Computed values

According to DFT (PBEsol), tetragonal Ag1 Sc2 Zn1 [P4/mmm] has an energy of formation of -0.35 eV per atom. According to PET-OMAD-S (machine-learned potential), trigonal C1 Cu1 S2 V2 [P3m1] has an energy of formation of -0.68 eV per atom. At the HSE06 hybrid DFT level, Ti3NbN4 [Pmm2] (remark: doubtful: it includes the strain energy of another functional's geometry) shows an energy of formation of -1.46 eV per atom. At the N12 level, Cd5SSe3Te [R3m] (remark: doubtful: it includes the strain energy of another functional's geometry) shows an energy of formation of -0.33 eV per atom. According to r2SCAN meta-GGA, Hf2ZrPtS8 [C2/m] has an energy of formation of -1.41 eV per atom. At the MACE-MPA-0 (machine-learned potential) level, tetragonal ordered Mg$_{0.375}$Cd$_{0.375}$Zn$_{0.25}$O [P4mm] shows an energy of formation of -1.78 eV per atom. At the vdW-DF-cx level, monoclinic Ag1 Te2 Y1 [C2/m] shows an energy of formation of -0.92 eV per atom. According to r2SCAN+rVV10, monoclinic ordered TlGaS$_{1.5}$Se$_{0.5}$ [Cm] has an energy of formation of -0.72 eV per atom. According to r2SCAN meta-GGA, triclinic ordered CdS$_{0.25}$Te$_{0.625}$Se$_{0.125}$ [P1] has an energy of formation of -0.64 eV per atom. According to r2SCAN meta-GGA, orthorhombic Sc2 Si3 [Fdd2] has an energy of formation of -0.62 eV per atom. According to r2SCAN+SOC, tetragonal Ba2 Ir1 N1 Zn1 [P4/mmm] has an energy of formation of -0.49 eV per atom. According to r2SCAN meta-GGA, LaCO3F [P-62m] has an energy of formation of -2.95 eV per atom.